bare monoclinic HfO2(-111), surface Hf atom (bonded to 6 O, and to O of the adsorbate; 1.1 Å below the adsorbate-free surface's top heavy atom) beside intact adsorbed N2O, coverage 0.76 per nm² by r²SCAN+rVV10 -> shortest Hf-O bond distance 2.03 angstrom, d_max(Hf–O) 2.26 angstrom, surface–adsorbate Hf–O bond length 2.49 angstrom